Calculated properties

We ran rev-vdW-DF2 on RuCl4 adsorbed on Al-terminated RuAl(100) and found that its zero-point energy change on adsorption (ΔZPE) is 0.04 eV, its net atoms-in-molecules (AIM) charge of the adsorbate is -2.73 e, its change in work function due to adsorption of one adsorbate per 1.07 nm² is 1.18 eV and its highest harmonic wavenumber of the adsorbate is 294 cm-1.
When the reaction [C6H6N]* + MoO2Br2 → Br* + [C6H6N]MoO2Br at a full inhibitor layer of aniline (bound by aniline + OH* → C6H6N* + H2O; 4.5 per nm²) on amorphous Al2O3 film surface with an areal OH density of 7.2/nm² (in-plane cell area 1.11 nm², pressure of the gas 10 Pa) is calculated with transition-state theory on optB88-vdW//r2SCAN+rVV10 (remark: not checked against measurements; from a constrained structure, not a true saddle; one patch of a glass that a learned potential made; the slab has a lower form; the top may be a constrained point on the way into the layer; with estimated vibrations), the log10(net TOF / s⁻¹) at 250 °C, without competing reactions is -14.0, the log10(net TOF / s⁻¹) at 400 °C, without competing reactions is -11.1 and the log10(net TOF / s⁻¹) at 550 °C, without competing reactions is -9.2.
When wurtzite GaN with Ti on 18.8% of the cation sites and compensating vacancies on 6.25% of the cation sites (stress-free, one quasi-random Ga36Ti9N48 cell, single domain) is calculated with r2SCAN+rVV10, the frozen-ion piezoelectric stress coefficient e33 is -0.97 C/m2, the internal-strain contribution to the piezoelectric constant e33 is 2.05 C/m2 and the elastic stiffness coefficient C33, clamped-ion contribution is 421 GPa.
We ran LAK + Boltzmann transport with a constant relaxation time on BaPtSn3 in I4mm, no. 107 (structure optimized with r2SCAN) (remark: the same calculation in r2SCAN missed its lab check on Hall coefficients for a constant mean free path) and found that its normal Hall coefficient at 295 K (low field along a, negative for n-type conduction) is 4.14 ×10⁻¹⁰ m³/C, its low-field ordinary Hall coefficient RH at 295 K for B ∥ c is 7.27 ×10⁻¹⁰ m³/C and its ordinary RH at 295 K (low-field limit, directional average, negative if electron-like) is 5.18 ×10⁻¹⁰ m³/C.
We ran transition-state theory on optB88-vdW//r2SCAN+rVV10 on the reaction O-H* + HfCp(NMe2)3 → O-Hf(C5H5)(NMe2)2* + HNMe2 (HfCp(NMe2)3 = (cyclopentadienyl)tris(dimethylamido)hafnium) at a full inhibitor layer of 1,3-dimethylimidazol-2-ylidene (bound by IMe + H* → C5H9N2*; 0.8 per nm²) on amorphous HfO2 film surface with an areal OH density of 6.7/nm² (in-plane cell area 1.19 nm², pressure of the gas 10 Pa) (remark: not checked against measurements; from a constrained structure, not a true saddle; one patch of a glass that a learned potential made; the rate leaves out the wait in a deeper state, so may be far too fast; the top may be a constrained point on the way into the layer; with estimated vibrations) and found that its Arrhenius Ea of the reaction from the adsorbed state at 250 °C is 0.36 eV, its log10 of the rate constant from the adsorbed state in s⁻¹ at 250 °C is 9.6, its log10 of the backward rate constant (s⁻¹) at 250 °C is 0.0 and its log10 of the reactive sticking coefficient at 250 °C is -1.8.
When Co(CH2CCH2)(CO)2* → Co(CO)2* + CH2CCH2* on Co(0001) is calculated with rev-vdW-DF2, the Co–C distance in the transition state, breaking bond is 2.45 Å, the modulus of the imaginary harmonic frequency of the transition structure on a rigid slab is 125 cm-1, the net adsorbate charge at the transition state from Bader analysis is -1.32 e and the ΔE_ZPE‡ for the forward reaction is -0.02 eV.
We ran transition-state theory on optB88-vdW//r2SCAN+rVV10 on the reaction Ru(tmm)(CO)3 → C7H5O3Ru* + H* (by C-H scission; Ru(tmm)(CO)3 = tricarbonyl(trimethylenemethane)ruthenium) at a full inhibitor layer of (dimethylamino)trimethylsilane (bound by SiMe3(NMe2) → SiC5H14N* + ½ H2; 1.8 per nm²) on clean Pt(111) surface (in-plane cell area 1.67 nm², pressure of the gas 10 Pa) (remark: not checked against measurements; other bonds change too; the inhibitors move aside, over an unknown barrier; with estimated vibrations) and found that its log10(net TOF / s⁻¹) at 150 °C, without competing reactions is -14.9, its log10(net TOF / s⁻¹) at 250 °C, without competing reactions is -12.4 and its log10(net TOF / s⁻¹) at 350 °C, without competing reactions is -10.7.
We ran HSE06 hybrid DFT on Ti_i in rhombohedral yttrium oxyfluoride in R-3m, no. 166 and found that its shortest Ti–O bond length, q = +4 is 1.82 Å, its shortest Ti–O bond length, q = +3 is 2.01 Å, its shortest Ti–O bond length, q = +2 is 2.17 Å, its shortest Ti–O bond length, q = +1 is 2.21 Å and its shortest Ti–O bond length, q = 0 is 2.28 Å.
We ran r2SCAN+rVV10 on the etch step (*Si)SiH3 + HF(g) + H2O(g) → *SiH + H2O(g) + SiH3F(g) (HF breaking the last Si-Si back bond, with H2O as the proton's relay) on Si(111), with one H on each top Si atom (1.15 nm² cell) and found that its ΔE_ZPE, adsorbed reactant to TS is 0.05 eV, its ΔE_ZPE of the transition state vs. separated reactants is 0.19 eV, its vibrational zero-point term in the energy of co-adsorption of both unreacted molecules is 0.14 eV and its ΔE_ZPE (separated reactants → separated products) is 0.03 eV.
We ran transition-state theory on optB88-vdW//r2SCAN+rVV10 on the reaction Hhfac → C5HF6O2* + H* (by C-H scission; Hhfac = hexafluoroacetylacetone (enol)) on clean Ru(0001) surface (in-plane cell area 1.01 nm², pressure of the gas 10 Pa) (remark: r2SCAN+rVV10 missed its lab check on sticking probabilities) and found that its Arrhenius Ea of the reaction from the adsorbed state at 250 °C is 0.66 eV, its log10 of the rate constant from the adsorbed state in s⁻¹ at 250 °C is 7.5, its log10 of the backward rate constant (s⁻¹) at 250 °C is 6.8 and its log10 of the reactive sticking coefficient at 250 °C is 0.0.
We ran HSE06 hybrid DFT on the B–vacancy pair moving on the Si sublattice in 4H-silicon carbide in P6_3mc, no. 186 (path: the lowest for long-range travel within one plane, charge -2) (remark: a rival form or path lies close; the pair may not be bound; not checked against measurements) and found that its pressure derivative of the migration barrier, dE_m/dP is -0.4 Å3.
We ran RPBE//r2SCAN+rVV10 on the reaction YI* + 2 F* → Y vacancy + YF2I(g) at a top Y atom (originally bonded to 8 F) on YF3(010) (1.66 nm² surface cell) (remark: not checked against measurements) and found that its E_des of the etch product is 3.11 eV.
We ran r2SCAN meta-GGA on HfO2 (polar orthorhombic Pca2₁) doped with Ca on 6.25% of the cation sublattice and charge-balanced by vacancies on 3.12% of O sites (stress-free, one Hf30Ca2O62 SQS, monodomain, 1 = long axis, 3 = polarization direction with fluorite as the nonpolar reference) (remark: not checked against measurements) and found that its elastic stiffness coefficient c11 (Voigt notation) is 353 GPa, its elastic stiffness coefficient c22 (Voigt notation) is 378 GPa, its elastic stiffness coefficient c33 (Voigt notation) is 384 GPa, its elastic stiffness coefficient c23 (Voigt notation) is 127 GPa, its elastic stiffness coefficient c13 (Voigt notation) is 109 GPa and its elastic stiffness coefficient c12 (Voigt notation) is 138 GPa.
We ran r2SCAN-D4//ωB97X-D3(BJ) on dissociative ionization of gas-phase SOI2 by electron impact to give SI2⁺ + O + 2e⁻ (remark: not checked against measurements) and found that its thermodynamic threshold energy at 0 K is 12.65 eV.
When a Zn atom (bonded to 4 O; 3.83 Å from the defect) (the higher in coupling of 2 such) at an O vacancy holding two H (charge +2; as one H on metal and a hydroxyl; the missing O was bonded to 3 In and 1 Ga; nearest metals In at 2.1 Å, In at 2.2 Å, Ga at 2.3 Å, In at 2.4 Å and Ga at 3.4 Å) in amorphous InGaZnO4 is calculated with LAK on r2SCAN geometries (remark: such values missed their lab check; a learned potential made the glass), the nuclear quadrupole coupling constant C_Q of ⁶⁷Zn is 44.0 MHz.
We ran r2SCAN+rVV10 on the band of the Si-O stretch of OH bonded to Si (mixed with the motion of the slab's own bonds; the higher in wavenumber of 2 such; one mode per cell) at the reacting site before the step O-H* + SiCl4 → O-SiCl3* + HCl on amorphous SiO2 surface model (OH coverage = 4.1 nm⁻²) (cell area 1.5 nm²) (remark: not checked against measurements; one small patch, and a learned potential made the glass) and found that its surface-normal component of the infrared intensity per cell is 59 km/mol.
We ran r2SCAN+rVV10//rev-vdW-DF2 on *CH3CCCCH3 + *O → *CH3CCCCH2 + *OH on Mo(110) (remark: not checked against measurements) and found that its surface reaction energy ΔE, each adsorbate in its own cell is 1.02 eV.
We ran rev-vdW-DF2//r2SCAN+rVV10 on the reaction P(SiH3)3(g) + Cl* → P(SiH3)2* + SiH3Cl(g) (exchange with a surface group; the two bonds swap partners) at a surface Ge atom next to Ge on Si(001)-2x1:Cl (2.36 nm² surface cell) (remark: not checked against measurements; includes a rearrangement after desorption) and found that its overall activation energy, largest rise from any state to a later one, with desorption included is 0.91 eV.
We ran harmonic transition-state theory on r2SCAN+rVV10//rev-vdW-DF2 on Mo(NH)Cl4(ad) → MoNCl4(ad) + H(ad) on β-Mo2N(001) (Mo/N-terminated) (remark: the same calculation in rev-vdW-DF2 missed its lab check on barriers; only an estimate, as no saddle converged; further bonds break past the saddle) and found that its log10 k_fwd (s⁻¹) at 200 °C is -3.1, its log10 k_fwd (s⁻¹) at 300 °C is 0.0, its log10 k_fwd (s⁻¹) at 400 °C is 2.1 and its log₁₀(k_−1/s⁻¹), reverse step, per site with θ = 1 for each reacting adsorbate, T = 300 °C is 0.9.
When the reaction Ni(tmeda)* → Ni(CH3N(CH3)CH2CHN(CH3)CH3)* + H* on Ni-terminated δ-Ni2Si(100) (axes b < a < c) (tmeda: tetramethylethylenediamine) is calculated with harmonic transition-state theory on rev-vdW-DF2 (remark: this method missed its lab check on barriers; the barrier may be too low, as DFT didn't follow the whole path), the log10 k_fwd (s⁻¹) at 200 °C is 3.1, the log10 k_fwd (s⁻¹) at 300 °C is 4.8, the log10 k_fwd (s⁻¹) at 400 °C is 6.1 and the log₁₀(k_−1/s⁻¹), reverse step, per site with θ = 1 for each reacting adsorbate, T = 300 °C is 6.1.
We ran rev-vdW-DF2 on solid In(CH2tBu)2(acac) (CH2tBu has SMILES CC(C)(C)[CH2-]) (molecular solid crystallizing in P-1, primitive cell containing 2 formula units) (remark: this method missed its lab check on differences between like compounds) and found that its zero-point energy change on sublimation is -4.4 kJ mol⁻¹.
We ran r2SCAN+rVV10 on H/InP(110) with 16.3 H atoms nm⁻² adsorbed on the originally clean surface (1.47 nm² surface cell) (remark: a rebuilt layer, which a real surface needn't reach; this method missed its lab check on level shifts) and found that its vacuum level offset between the modified and unmodified surfaces (modified minus unmodified), referenced to the bulk-like region of the slab is -1.21 eV.
We ran LAK on r2SCAN geometries on a Ga atom (neighbours O at 1.83, 1.86 and 1.92 Å; H at 1.55 Å; nearest metal Zn at 2.95 Å; 1.55 Å from the defect) at interstitial H (charge -1; as H on metal; nearest metals Ga at 1.6 Å, Ga at 2.9 Å, Ga at 3.1 Å, In at 3.2 Å and In at 3.2 Å) in amorphous indium gallium zinc oxide with an atomic ratio of In:Ga:Zn = 1:4:1 (remark: such values missed their lab check; a learned potential made the glass; usually not the lowest form at this charge; includes a lasting rearrangement of the glass) and found that its ⁷¹Ga QCC (C_Q) is -22.4 MHz and its electric-field-gradient (EFG) asymmetry η is 0.61.
We ran transition-state theory on ωB97M-V//PBE0-D3(BJ) with Lindemann falloff on the gas-phase reaction SiH3N(C(CH3)(NCH(CH3)2))(CH(CH3)2) → CH3CH(CH3)NC(CH3)NC(CH3)CH3 + SiH4 (remark: this method missed its lab check on main-group rates) and found that its log10(k_uni/s⁻¹) at 300 °C, 100 Pa N2 buffer gas is -8.5.